First-principles data

1. layered hexagonal GaN co-doped with 4.17 cat% Sr and 4.17 cat% Sn, held flat, stress-free, one quasi-random Ga44Sr2Sn2N48 cell: r²SCAN+rVV10 volume per cation site 23.10 Å³, c/a ratio 1.411
2. non-crystalline SiO2 bearing 4.1 fluorine atoms per nm², etch step (*O)2SiF2 + CF2(g) → (*O)SiF2-CF2-*O (CF2 inserting into the Si-O back bond; once the site has reacted with 1 HF), at a site with one Si that starts bonded to F at 1.56, F at 1.57, O at 1.60 and O at 1.60 Å, whose 1.60 Å bond breaks, 1.45 nm² cell: rev-vdW-DF2//r²SCAN+rVV10 (remark: r2SCAN+rVV10 missed its lab check on barriers; one patch of a glass that a learned potential made; one site of one small amorphous model; the surface is metastable, as it has a lower form) activation barrier (from the adsorbed state) 0.48 eV, transition-state energy (relative to the separated reactants) 0.27 eV, reverse barrier 1.07 eV, overall barrier (largest rise from any state to a later one) 0.48 eV
3. 4H-SiC, complex of a vanadium dopant on a Si site and a Sc dopant on a Si site, on the quasi-cubic site of Si and the quasi-cubic site of Si, net spin 0 μB at charge 0 and 1 μB at charge -1, in a metastable form at charge 0: HISS (remark: this method missed its lab check) transition level above valence band (0/-1) 1.55 eV, transition level below conduction band (0/-1) 2.13 eV
4. zircon-type ZrSiO4, Ru dopant on a Si site, with the pure elements as reservoirs: r²SCAN with HSE06 band edges (remark: not checked against measurements) formation energy with Fermi level in mid gap 8.82 eV, most stable charge with Fermi level in mid gap 0.00 e
5. adsorbate-free RuAl(110), ordered monolayer of the thiol C8H18S (R-SH → RS* + ½ H2, R = octyl), 3.19 molecules per nm², 2 per cell: BEEF-vdW on rev-vdW-DF2 geometries (remark: this kind of calculation missed its lab check; r2SCAN+rVV10's magnetism here may be an artefact; such changes were mostly too negative) change in work function on coating -0.94 eV
6. paratellurite (TeO2), Pd at an interstitial site: HSE06 hybrid DFT (remark: a lower state may be missing; a further charge may be stable; this method missed its lab check) lowest stable charge 0.00 e
7. amorphous indium gallium zinc oxide with an atomic ratio of In:Ga:Zn = 3:1:1, 16 O atoms (those within 4 Å of the defect) at an O vacancy holding two H (charge 0; as two H on metals; the missing O was bonded to 1 In and 2 Ga; nearest metals Ga at 2.0 Å, Ga at 2.2 Å, In at 2.7 Å, In at 3.4 Å and In at 3.6 Å): r2SCAN meta-GGA (remark: not checked against measurements; a learned potential made the glass) mean initial-state O 1s binding-energy shift (relative to the same atoms without the defect) 0.20 eV
8. surface reaction N2O_ads → NO_ads + N_ads on Rh(111) with 9.9 × 10¹⁴ cm⁻² of preadsorbed CO, 1.01 nm² cell: RPBE//rev-vdW-DF2 (remark: not checked against measurements) reaction energy (each species adsorbed separately) -0.29 eV
9. H interstitial in amorphous In-Si-O (In:Si = 5:1), charge -1, as a hydroxyl whose O is bonded to In at 2.08 Å, In at 2.12 Å, with the next O 1.89 Å from H: r2SCAN meta-GGA (remark: a learned potential made the glass; this method's wavenumbers just missed their lab check) harmonic O-H stretch wavenumber 3535 cm-1, O-H bond length 0.974 Å, Bader charge of H 0.60 e
10. cubic Al in Fm-3m, randomly distributed substitutional Ar on Al sites, 2.9 per 100 lattice sites: LDA on PBEsol geometries (remark: many defects may have changed form on relaxing) density of states at the Fermi level 0.42 states/(eV atom)
11. Ga-Zn-O in the amorphous phase (Ga:Zn at. ratio 1:2), Zn atom (bonded to 4 O; 2.64 Å from the defect) at interstitial H (charge -1; as a hydroxyl; nearest metals Ga at 2.4 Å, Ga at 2.6 Å, Zn at 2.6 Å, Zn at 2.8 Å and Zn at 3.0 Å): r2SCAN meta-GGA (remark: such values missed their lab check; a learned potential made the glass; metals trap two of the electrons, and in HSE06 such forms are almost never as stable as charge +1) quadrupole coupling C_Q of ⁶⁷Zn 27.9 MHz, field-gradient asymmetry η 0.46
12. clean AlN(000-1)-2×2 with Al adatoms, reaction N2H4(g) → NH2* + NH2* (dissociative adsorption; NH2 goes to the Al adatom and NH2 to the N rest atom) at an adatom and the nearest rest atom (bare Al and bare N), 1.00 nm² cell: RPBE//r²SCAN+rVV10 (remark: r2SCAN+rVV10 missed its lab check on barriers) activation barrier (from the adsorbed state) 1.17 eV, transition-state energy (relative to the separated reactants) -0.37 eV, reverse barrier 2.14 eV
13. alpha-GaN, complex of a Be dopant on a Ga site and a B dopant on a Ga site, charge 0, Cs symmetry, local vibrational mode: the 11th highest of 11, in a phonon gap: r2SCAN meta-GGA share of the mode's kinetic energy (on an N 1.60 Å from the defect's B) 0.53, share of the mode's kinetic energy (on the defect's B) 0.10, share of the mode's kinetic energy (on an N 1.67 Å from the defect's B) 0.06, share of the mode's kinetic energy (on the defect's Be) 0.03
14. tetragonal TiTaN2 in I4_1/amd, interstitial Nb diffusion, an ordered alloy: r2SCAN meta-GGA Bader charge of Nb (in the lowest state) 1.51 e, magnetic moment of Nb (in the lowest state) 0 μB, relaxation volume (in the lowest state) 24.9 Å³, shortest Nb-N distance (in the lowest state) 2.19 Å, shortest Nb-Ta distance (in the lowest state) 2.79 Å
15. hydroxylated monoclinic HfO2(-111), with 2.3 terminal OH and 2.3 bridging OH per nm², reaction O-H* + PCl3 → O-PCl2* + HCl (first ligand exchange), 1.31 nm² cell: rev-vdW-DF2//r²SCAN+rVV10 (remark: not checked against measurements) adsorption energy before reaction (negative if bound) -0.81 eV, reaction energy (from the separated reactants to the separated products) -1.18 eV
16. hexagonal InN, Si dopant on an In site, charge +1: GGA-PBEsol distance from Si to N (the nearest N) 1.81 Å, distance from Si to N (the 2nd to 4th nearest N) 1.82 Å